Calculated properties

As3 Ga4 P1 (space group P-43m) by HSE06 with spin–orbit coupling → undoped Seebeck coefficient with scattering by density of states (900 K) -853 μV/K
Ba2 Cu2 S3 (space group C2/m) by r²SCAN with spin–orbit coupling (remark: The undoped crystal's own electrons and holes change the coefficient by 10 μV/K or more up to 10¹⁸ per cm³ at 600 K and up to 10¹⁹ at 900 K, and the second set's often at heavier doping and lower temperature too. Those values, of which some even have their sign reversed, hang on the gap, and on giving electrons and holes the same relaxation time. r2SCAN usually makes a gap too narrow. HSE06 gives these bands a gap of 1.49 eV) → undoped Seebeck coefficient with scattering by density of states (600 K) -577 μV/K, undoped Seebeck coefficient with scattering by density of states (900 K) -409 μV/K
Ag1 Al1 Ge1 Se4 (space group I-4) by r²SCAN with spin–orbit coupling → undoped Seebeck coefficient with scattering by density of states (900 K) -975 μV/K
C2 La1 Rh1 (space group P4₁) by HSE06 with spin–orbit coupling → undoped Seebeck coefficient with scattering by density of states (300 K) 2 μV/K, undoped Seebeck coefficient with scattering by density of states (600 K) 39 μV/K, undoped Seebeck coefficient with scattering by density of states (900 K) 58 μV/K
Ag4 Bi3 In1 S8 (space group R-3m) by r²SCAN with spin–orbit coupling (remark: The undoped crystal's own electrons and holes change the coefficient by 10 μV/K or more up to 10²⁰ per cm³ at 300 K, up to 10²¹ at 600 K and up to 10²¹ at 900 K, and the second set's often at heavier doping and lower temperature too. Those values hang on the overlap, and on giving electrons and holes the same relaxation time. r2SCAN can close a real gap. HSE06 gives these bands a gap of 0.06 eV) → undoped Seebeck coefficient with scattering by density of states (300 K) -85 μV/K, undoped Seebeck coefficient with scattering by density of states (600 K) -86 μV/K, undoped Seebeck coefficient with scattering by density of states (900 K) -74 μV/K
Ba1 Cu1 S3 Sc1 (space group Cmcm) by HSE06 with spin–orbit coupling → undoped Seebeck coefficient with scattering by density of states (900 K) -598 μV/K
S3 Sc2 (space group C2/m) by HSE06 with spin–orbit coupling → undoped Seebeck coefficient with scattering by density of states (900 K) -349 μV/K
CaSn2S3 (space group I4/mmm) by r²SCAN with spin–orbit coupling (remark: The undoped crystal's own electrons and holes change the coefficient by 10 μV/K or more up to 10¹⁹ per cm³ at 600 K and up to 10¹⁹ at 900 K, and the second set's often at heavier doping and lower temperature too. Those values hang on the gap, and on giving electrons and holes the same relaxation time. r2SCAN usually makes a gap too narrow. HSE06 gives these bands a gap of 0.47 eV) → undoped Seebeck coefficient with scattering by density of states (300 K) 438 μV/K, undoped Seebeck coefficient with scattering by density of states (600 K) 207 μV/K, undoped Seebeck coefficient with scattering by density of states (900 K) 130 μV/K